an isolated pair of neutral Rh and Au atoms, lowest electronic state found, positive if the Au end is positive by scalar-relativistic r²SCAN -> dipole moment (1.5 Å apart) -0.27 D, dipole moment (1.6 Å apart) -0.38 D, dipole moment (1.8 Å apart) -1.01 D, dipole moment (2 Å apart) -1.45 D, dipole moment (2.2 Å apart) -2.04 D, dipole moment (2.4 Å apart) -2.40 D
isolated neutral Ca–Xe atom pair, lowest electronic state found, positive if the Xe end is positive by scalar-relativistic r²SCAN -> dipole moment (0.6 Å apart) -4.40 D, dipole moment (0.7 Å apart) -2.40 D, dipole moment (0.8 Å apart) -1.75 D, dipole moment (0.9 Å apart) -1.75 D, dipole moment (1 Å apart) -1.40 D, dipole moment (1.1 Å apart) 1.13 D
gaseous MoH(OH)F4 by ωB97X-D3(BJ) -> dipole moment 0.93 D
gaseous AlMe by PBE0-D3(BJ) -> dipole moment 0.70 D, HOMO energy -5.60 eV, calculated HOMO-LUMO gap 4.20 eV, zero-point energy 87.6 kJ/mol, standard entropy at 298 K 240 J/(mol K), harmonic wavenumber of the strongest infrared band 579 cm-1
gaseous RhH(SiHCl2)(acac), acac: acetylacetonate by ωB97X-D3(BJ) -> dipole moment 2.33 D
gaseous Mo(MeCp)(CO)2(NO), name: dicarbonyl(methylcyclopentadienyl)(nitrosyl)molybdenum by ωB97M-V without VV10//ωB97X-D3(BJ) -> dipole moment 3.96 D
gaseous Y(nPr)Cl2 by PBE0-D3(BJ) -> dipole moment 4.08 D, HOMO energy -6.78 eV, calculated HOMO-LUMO gap 4.87 eV, zero-point energy 244.9 kJ/mol, standard entropy at 298 K 416 J/(mol K), harmonic wavenumber of the strongest infrared band 496 cm-1
gaseous HfCl4(NMe3) by PBE0-D3(BJ) -> dipole moment 5.98 D, HOMO energy -8.66 eV, calculated HOMO-LUMO gap 7.02 eV, zero-point energy 338.3 kJ/mol, standard entropy at 298 K 485 J/(mol K), harmonic wavenumber of the strongest infrared band 366 cm-1
gaseous AlCl2(NSi2H6), name: dichloro(disilylamido)aluminium by ωB97M-V without VV10//ωB97X-D3(BJ) -> dipole moment 0.93 D
isolated neutral N–Ir atom pair, lowest electronic state found, positive if the Ir end is positive by scalar-relativistic r²SCAN -> dipole moment (0.2 Å apart) -0.61 D, dipole moment (0.25 Å apart) -1.05 D, dipole moment (0.3 Å apart) -1.34 D, dipole moment (0.35 Å apart) -0.50 D, dipole moment (0.4 Å apart) 0.06 D, dipole moment (0.45 Å apart) 0.28 D
gaseous Zr(N(CH3)2)3(OSiH3) by ωB97X-D3(BJ) -> dipole moment 1.87 D
isolated neutral Kr–Rb atom pair, lowest electronic state found, positive if the Rb end is positive by scalar-relativistic r²SCAN -> dipole moment (3.5 Å apart) -1.66 D, dipole moment (3.75 Å apart) -1.40 D
gaseous BiH by PBE0-D3(BJ) (remark: spin-orbit coupling is treated only roughly) -> dipole moment 0.66 D, HOMO energy -6.15 eV, calculated HOMO-LUMO gap 3.42 eV, zero-point energy 10.8 kJ/mol, standard entropy at 298 K 214 J/(mol K), harmonic wavenumber of the strongest infrared band 1811 cm-1
gaseous InCl2(OtBu), name: (tert-butoxo)dichloroindium by ωB97M-V without VV10//ωB97X-D3(BJ) -> dipole moment 2.58 D
gaseous [ZnCl(NEtMe)]2 by PBE0-D3(BJ) -> dipole moment 0.00 D, HOMO energy -7.03 eV, calculated HOMO-LUMO gap 6.38 eV, zero-point energy 589.8 kJ/mol, standard entropy at 298 K 568 J/(mol K), harmonic wavenumber of the strongest infrared band 2998 cm-1
isolated neutral Ti–In atom pair, lowest electronic state found, positive if the In end is positive by scalar-relativistic r²SCAN -> dipole moment (0.6 Å apart) -3.78 D, dipole moment (0.7 Å apart) -2.82 D, dipole moment (0.8 Å apart) -2.43 D, dipole moment (0.9 Å apart) -2.71 D, dipole moment (1 Å apart) -3.36 D, dipole moment (1.1 Å apart) -0.75 D
gaseous Nb(SiH3)Cl4 by PBE0-D3(BJ) -> dipole moment 0.33 D, HOMO energy -7.65 eV, calculated HOMO-LUMO gap 3.94 eV, zero-point energy 78.9 kJ/mol, standard entropy at 298 K 436 J/(mol K), harmonic wavenumber of the strongest infrared band 842 cm-1
gaseous FeS2, name: iron disulfide by ωB97M-V without VV10//ωB97X-D3(BJ) (remark: a ground state's spin is unsure; spin-contaminated) -> dipole moment 0.01 D
isolated neutral Cr–Mn atom pair, lowest electronic state found, positive if the Mn end is positive by scalar-relativistic r²SCAN -> dipole moment (0.5 Å apart) -0.05 D, dipole moment (0.6 Å apart) -0.30 D, dipole moment (0.7 Å apart) -0.57 D, dipole moment (0.8 Å apart) -0.66 D, dipole moment (0.9 Å apart) -0.66 D, dipole moment (1 Å apart) -0.62 D
gaseous Zn(NH2)(NMe2) by PBE0-D3(BJ) -> dipole moment 0.84 D, HOMO energy -5.70 eV, calculated HOMO-LUMO gap 5.11 eV, zero-point energy 279.0 kJ/mol, standard entropy at 298 K 368 J/(mol K), harmonic wavenumber of the strongest infrared band 2953 cm-1
isolated neutral Y–Hf atom pair, lowest electronic state found, positive if the Hf end is positive by scalar-relativistic r²SCAN -> dipole moment (2.4 Å apart) -0.30 D
gaseous MoO2Cl(NH2), name: amidochlorodioxomolybdenum by ωB97M-V without VV10//ωB97X-D3(BJ) -> dipole moment 3.77 D
isolated neutral Cl–Ar atom pair, lowest electronic state found, positive if the Ar end is positive by scalar-relativistic r²SCAN -> dipole moment (2.8 Å apart) 0.75 D, dipole moment (3 Å apart) 0.52 D
gaseous SiCl2(NHMe2), name: dichloro(dimethylamine)silicon by ωB97M-V without VV10//ωB97X-D3(BJ) -> dipole moment 6.05 D